Calculated properties

[ωB97M-V/SMD//B3LYP-D4] reaction in which H2O2 oxidizes the Si-Si bond of the silicon model cluster Si(OH)3-SiH3 in water, 3 more waters included explicitly, 1 mol dm⁻³ etchant, oxidation proceeds stepwise (remark: this method missed its lab check; in ωB97M-V/SMD it lies below a neighboring minimum, so is no barrier from that side): Gibbs energy of the first transition state relative to the separated reactants (Si-O forms and H transfer, 25 °C) = 71.9 kJ/mol, Gibbs energy of the second transition state relative to the separated reactants (H transfer, 25 °C) = 65.9 kJ/mol
[ωB97M-V/SMD//B3LYP-D4] the aqueous cleavage of the Ge-Ge bond of GeH2(GeH3)-GeH3 (a cluster model of germanium) by F⁻ with NH4⁺, 3 further explicit waters, etchant at 1 mol/L, its parts already together, direct path with no adduct (remark: this method missed its lab check; no saddle was found, so a constrained structure stands in for it): Gibbs energy of the first transition state relative to the separated reactants (Ge-F forms and Ge-Ge breaks, 25 °C) = 137.8 kJ/mol, Gibbs energy of the second transition state relative to the separated reactants (Ge-O forms, 25 °C) = 141.5 kJ/mol
[ωB97M-V/SMD//B3LYP-D4] the aqueous cleavage of the Si-Si bond of SiF2-Si on an edge of a ten-atom cage cut from silicon and capped with H, as on a (100) face (a cluster model of silicon) by F⁻, 3 further explicit waters, etchant at 1 mol/L, associative path (remark: this method missed its lab check; no saddle was found, so a constrained structure stands in for it; in ωB97M-V/SMD it lies below a neighboring minimum, so is no barrier from that side): Gibbs energy of the first transition state relative to the separated reactants (Si-F forms, 25 °C) = 27.2 kJ/mol
[ωB97M-V/C-PCM//B3LYP-D4] aqueous wet-etch step in which water, with help from H2SO4, breaks the Si-O bond of the low-k OSG model Si(OSiH3)2(CH3)-OSiH3, 3 additional explicit water molecules, 1 M preassociated etchant, associative pathway (remark: this method missed its lab check; in ωB97M-V/SMD it lies below a neighboring minimum, so is no barrier from that side): Gibbs energy of the first transition state relative to the separated reactants (Si-O forms and 2 H transfers, 25 °C) = 83.4 kJ/mol
[ωB97M-V/C-PCM//B3LYP-D4] the aqueous cleavage of the Ge-Si bond of GeH-Si at a corner of a ten-atom cage cut from silicon and capped with H, as on a (111) face, with Si elsewhere (a cluster model of SiGe) by OH⁻, 3 further explicit waters, etchant at 1 mol/L, direct path with no adduct (remark: this method missed its lab check; no saddle was found, so a constrained structure stands in for it): Gibbs energy of the first transition state relative to the separated reactants (Ge-O forms, Ge-Si breaks and H transfer, 25 °C) = 114.2 kJ/mol
[LC-ωPBE-D3(BJ)/SMD//B3LYP-D4] aqueous Si–Cl bond breaking by H2O with HF as promoter in SiH(SiH3)2–Cl (cluster model for Si following halogen-based etching), 3 additional explicit water molecules, 1 M etchant, associative mechanism (remark: this method missed its lab check; no saddle was found, so a constrained structure stands in for it): Gibbs energy of the first transition state relative to the separated reactants (Si-O forms, 25 °C) = 36.7 kJ/mol
[r²SCAN-D4/SMD//B3LYP-D4] SiH(OH)2–OSiH3 + H2O reaction in aqueous solution (Si–O cleavage, cluster model of hydrogen silsesquioxane), microsolvated by 3 additional waters, in pure water, associative channel (remark: this method missed its lab check; in ωB97M-V/SMD it lies below a neighboring minimum, so is no barrier from that side): Gibbs energy of the first transition state relative to the separated reactants (Si-O forms and 2 H transfers, 25 °C) = 63.2 kJ/mol, Gibbs energy of the second transition state relative to the separated reactants (Si-O breaks and H transfer, 25 °C) = 62.2 kJ/mol
[LC-ωPBE-D3(BJ)/SMD//B3LYP-D4] aqueous cleavage of the Si-O bond of SiF2-O in the ring SiF2O(SiH2O)2 (a cluster model of strained SiO2) by acid hydrolysis with H3O⁺, 3 additional explicit water molecules, 1 M etchant, associative mechanism (remark: this method missed its lab check; in ωB97M-V/SMD it lies below a neighboring minimum, so is no barrier from that side; probably too high, as the hydronium must stay beside the bond): Gibbs energy of the first transition state relative to the separated reactants (Si-O forms, 25 °C) = 71.8 kJ/mol, Gibbs energy of the third transition state relative to the separated reactants (Si-O breaks and H transfer, 25 °C) = 66.3 kJ/mol
[ωB97M-V/C-PCM//B3LYP-D4] silicon nitride wet-etch step in which aqueous HF with acetic acid breaks the Si-N bond of the model cluster Si(NH2)2F-NHSiH3, 3 additional explicit water molecules, 1 M preassociated etchant, associative pathway (remark: this method missed its lab check; in ωB97M-V/SMD it lies below a neighboring minimum, so is no barrier from that side): Gibbs energy of the first transition state relative to the separated reactants (Si-F forms, 25 °C) = 13.4 kJ/mol, Gibbs energy of the second transition state relative to the separated reactants (H transfer, 25 °C) = -49.1 kJ/mol, Gibbs energy of the fourth transition state relative to the separated reactants (H transfer, 25 °C) = -77.9 kJ/mol
[r²SCAN-D4/SMD//B3LYP-D4] Ge–O bond cleavage in Ge(OH)3-OGe(OH)3 (a cluster model of GeO2) by HCl in aqueous solution, 3 additional explicit water molecules, 1 M preassociated etchant, associative pathway (remark: this method missed its lab check; in ωB97M-V/SMD it lies below a neighboring minimum, so is no barrier from that side): Gibbs energy of the first transition state relative to the separated reactants (Ge-Cl forms, 25 °C) = 16.6 kJ/mol, Gibbs energy of the second transition state relative to the separated reactants (H transfer, 25 °C) = 6.3 kJ/mol
[DLPNO-CCSD(T)/CBS//B3LYP-D4 plus ωB97M-V/SMD solvation] the aqueous cleavage of the Si-O bond of Si(OSiH3)F2-OSiH3 (a cluster model of SiO2) by HF2⁻, 3 further explicit waters, etchant at 1 mol/L, associative path (remark: this method missed its lab check; in ωB97M-V/SMD it lies below a neighboring minimum, so is no barrier from that side): Gibbs energy of the first transition state relative to the separated reactants (Si-F forms, 25 °C) = 29.2 kJ/mol
[r²SCAN-D4/SMD//B3LYP-D4] etch reaction of GeH2(GeH3)-GeH3 with NH4⁺/HF2⁻ (germanium cluster model, Ge-Ge bond breaking, aqueous), 1 M pre-complexed etchant, +3 explicit H2O, direct reaction, no adduct formed (remark: this method missed its lab check; no saddle was found, so a constrained structure stands in for it; in ωB97M-V/SMD it lies below a neighboring minimum, so is no barrier from that side): Gibbs energy of the first transition state relative to the separated reactants (Ge-F forms, Ge-Ge breaks and H transfer, 25 °C) = 151.4 kJ/mol, Gibbs energy of the second transition state relative to the separated reactants (Ge-F forms, 25 °C) = 150.1 kJ/mol
[ωB97M-V/SMD//B3LYP-D4] Si–Si bond rupture on H₂O attack in aqueous medium (silicon represented by the cluster SiH(SiH3)F–SiH3), microsolvated by 3 additional waters, in pure water, associative channel (remark: this method missed its lab check; in ωB97M-V/SMD it lies below a neighboring minimum, so is no barrier from that side): Gibbs energy of the first transition state relative to the separated reactants (Si-O forms and 2 H transfers, 25 °C) = 63.3 kJ/mol
[ωB97M-V/SMD//B3LYP-D4] cleavage of the Si-N bond in Si(NH2)2(OH)-NHSiH3 (Si3N4 cluster model) by aqueous HF in the presence of H3PO4, 3 additional explicit water molecules, 1 M preassociated etchant, associative pathway (remark: this method missed its lab check; the vibrations don't confirm a saddle): Gibbs energy of the first transition state relative to the separated reactants (Si-F forms, 25 °C) = 17.5 kJ/mol
[PBE0-D3(BJ)/SMD//B3LYP-D4] aqueous cleavage of the Ga-N bond of Ga(OH)2(H2O)-NHGa(OH)2(H2O) (a cluster model of GaN) by oxalic acid, explicit solvation by 3 further H2O, 1 mol dm⁻³ etchant, mechanism in which the metal first coordinates the new ligand (remark: this method missed its lab check; in ωB97M-V/SMD it lies below a neighboring minimum, so is no barrier from that side; the vibrations don't confirm a saddle; includes the metal's uptake of water; the metal may hold too few waters; forms with a further bridge, which can be much lower, were left out): Gibbs energy of the first transition state relative to the separated reactants (Ga-O forms, 25 °C) = -16.8 kJ/mol
[r²SCAN-D4/SMD//B3LYP-D4] wet-etch reaction in which aqueous F⁻ breaks the Ge-H bond of a Ge(SiH3)F2-H cluster modeling SiGe, 3 additional explicit water molecules, 1 M etchant, associative mechanism (remark: this method missed its lab check; no saddle was found, so a constrained structure stands in for it; in ωB97M-V/SMD it lies below a neighboring minimum, so is no barrier from that side): Gibbs energy of the first transition state relative to the separated reactants (Ge-F forms, 25 °C) = 28.7 kJ/mol